[r²SCAN+rVV10] wurtzite AlN with Sb on 8.33% of the cation sites, stress-free, one quasi-random Al44Sb4N48 cell: (Z*_11 + Z*_22)/2 of Al, mean, with axis 3 along c = 2.62 e, average Born effective charge of Al along the c axis = 2.77 e, (Z*_11 + Z*_22)/2 of Sb, mean, with axis 3 along c = 2.51 e, average Born effective charge of Sb along the c axis = 3.12 e, (Z*_11 + Z*_22)/2 of N, mean, with axis 3 along c = -2.61 e, average Born effective charge of N along the c axis = -2.80 e
[GGA-PBEsol] wurtzite AlN with 16.7% Y on the cation sublattice, fully relaxed, one Al₄₀Y₈N₄₈ SQS, uniform switching through the layered hexagonal (P6_3/mmc) structure (remark: not checked against measurements): ferroelectric switching energy barrier = 191.1 meV per formula unit, end-point energy difference of the switching path (final minus initial) at fixed dopant arrangement = 4.4 meV per formula unit
[r2SCAN meta-GGA] gallium(III) arsenide (GaAs) (space group #216), ordered alloy formed by replacing 1 out of every 8 Ga atoms with Y, cell formula Ga₇YAs₈, SG F4̄3m, charge 0, tensile axis [111], other σ_ij = 0: strain energy at 13.8% tensile strain = 106.4 meV atom⁻¹, strain energy at 15% tensile strain = 120.2 meV atom⁻¹
[PBEsol ΔSCF on r²SCAN+rVV10 geometries] p(2×2)-O/Ir(111) (0.25 ML, fcc hollow), C atom (in C10H28N5Ta; bonded to 3 H and N; one of 9 alike) of reacted Ta(NMe2)5 (split into C10H28N5Ta (on Ir and O) and 2 × H (on Ir)), at a coverage of 0.98/nm² (remark: its lab check passed, but had no case like this; other products may be lower): BE(C 1s) relative to the Fermi edge with single-line experimental calibration = 285.54 eV
[RPBE on rescaled r²SCAN geometries] Cu (space group Fm-3m), Al-N pair (Al on Cu's site and interstitial N), 108-site supercell, 1.85 Å apart, sharing 4 host neighbours, N beside 5 Cu (remark: not checked against measurements): E_b (positive if bound) = 0.407 eV
[r²SCAN + T-matrix and Boltzmann transport] carbon (C) (space group #227), Ge at a substitutional site (GeC), 1 × 10²⁰ neutral defects per cubic centimeter (remark: this method missed its lab check): κ_L (300 K, defect mass perturbation only) = 604 W m-1 K-1, phonon thermal conductivity at room temperature with defect-induced force-constant changes but no mass difference = 1180 W m-1 K-1
[r²SCAN+rVV10//rev-vdW-DF2] the reaction CH3CCH2* → CH3CCH* + H* on Al-terminated γ-TiAl(110) (remark: the same calculation in rev-vdW-DF2 missed its lab check; the slab's lower magnetic state isn't used): transition-state energy relative to the adsorbed reactant = 0.31 eV
[ωB97M-V//ωB97X-D3(BJ)] unimolecular decomposition GaH₂(NiPr₂)⁻ → H + GaH(NiPr₂)⁻ in vacuum (remark: not checked against measurements; the ion is at best metastable): dissociation energy at 0 K = 2.02 eV